La3Rh4Zn4 in Immm
functional: r2SCAN
absorption of a small sphere in water (400 to 700 nm): 14 μm²/μm³
absorption of a small sphere in water (700 to 1350 nm): 4.2 μm²/μm³

Y2ZnIn in #123
functional: r2SCAN
absorption of a small sphere in water (400 to 700 nm): 14 μm²/μm³
absorption of a small sphere in water (700 to 1350 nm): 3.6 μm²/μm³

YNi4As in #65
functional: r2SCAN
absorption of a small sphere in water (400 to 700 nm): 24 μm²/μm³
absorption of a small sphere in water (700 to 1350 nm): 4.8 μm²/μm³

nickel digermanide (NiGe2) in #12
functional: r2SCAN
absorption of a small sphere in water (400 to 700 nm): 10 μm²/μm³
absorption of a small sphere in water (700 to 1350 nm): 3.9 μm²/μm³

Ba6PdPt2 in #162
functional: r²SCAN+rVV10
absorption of a small sphere in water (400 to 700 nm): 32 μm²/μm³
absorption of a small sphere in water (700 to 1350 nm): 11 μm²/μm³

SrLa4In5 in P4/mmm
functional: r2SCAN
absorption of a small sphere in water (400 to 700 nm): 20 μm²/μm³
absorption of a small sphere in water (700 to 1350 nm): 4.4 μm²/μm³

MgTa3S6 in #182
functional: r2SCAN
absorption of a small sphere in water (400 to 700 nm): 5.0 μm²/μm³
absorption of a small sphere in water (700 to 1350 nm): 0.89 μm²/μm³

TiCo2Au in P4/mmm
functional: r2SCAN
absorption of a small sphere in water (400 to 700 nm): 8.0 μm²/μm³
absorption of a small sphere in water (700 to 1350 nm): 1.9 μm²/μm³

Sr2MgPd2Al in #72
functional: r2SCAN
absorption of a small sphere in water (400 to 700 nm): 36 μm²/μm³
absorption of a small sphere in water (700 to 1350 nm): 4.1 μm²/μm³

ScTaRuIr in F-43m
functional: r2SCAN
absorption of a small sphere in water (400 to 700 nm): 10 μm²/μm³
absorption of a small sphere in water (700 to 1350 nm): 7.1 μm²/μm³

Ta5Mo4Rh in P4/mmm
functional: r2SCAN
absorption of a small sphere in water (400 to 700 nm): 12 μm²/μm³
absorption of a small sphere in water (700 to 1350 nm): 3.8 μm²/μm³

CaPdAl in #189
functional: r2SCAN
absorption of a small sphere in water (400 to 700 nm): 29 μm²/μm³
absorption of a small sphere in water (700 to 1350 nm): 5.3 μm²/μm³

Sr2FeHfO6 in P4/mmm
functional: r²SCAN+U
absorption of a small sphere in water (400 to 700 nm): 8.2 μm²/μm³
absorption of a small sphere in water (700 to 1350 nm): 8.6 μm²/μm³

TiIrCuZn in #216
functional: r2SCAN
absorption of a small sphere in water (400 to 700 nm): 11 μm²/μm³
absorption of a small sphere in water (700 to 1350 nm): 6.7 μm²/μm³

SrNi3In2 in #191
functional: r2SCAN
absorption of a small sphere in water (400 to 700 nm): 22 μm²/μm³
absorption of a small sphere in water (700 to 1350 nm): 5.8 μm²/μm³

Pt7AlSn2 in #139
functional: r2SCAN
absorption of a small sphere in water (400 to 700 nm): 14 μm²/μm³
absorption of a small sphere in water (700 to 1350 nm): 5.5 μm²/μm³